Calculations on the band of the Hf-O stretch of O bonded to Hf and Si (mixed with the Hf-O stretch of OH bonded to Hf; one mode per cell) at the reacting site after the step Hf-O-H* + SiH(NMe2)3 → Hf-O-SiH(NMe2)2* + HNMe2 (earlier: HfCl4 binds at O-H and loses Cl as HCl, then H2O replaces the grafted group's Cl with OH, releasing HCl (three times)) on α-cristobalite SiO2(101) surface with 4.9 single silanol groups per nm² (simulation cell of 1.6 nm²) with r²SCAN+rVV10 (remark: not checked against measurements; the product may have lower forms; less sure, as it couples to atoms that were held) yield a surface-normal component of the infrared intensity per cell of 1.6 km/mol. With HSE06 on r²SCAN geometries, we obtain for an O atom (bonded to 3 Ga; to 2 Ga without the defect; 2.98 Å from the defect) at interstitial H (charge -1; as H on metal; nearest metals Ga at 1.6 Å, In at 2.5 Å, Ga at 2.7 Å, Ga at 2.8 Å and In at 3.5 Å) in amorphous In-Ga oxide (In:Ga = 1:2) (remark: such values missed their lab check; a learned potential made the glass; usually not the lowest form at this charge; includes a lasting rearrangement of the glass) a NQCC C_Q for ¹⁷O of 5.29 MHz.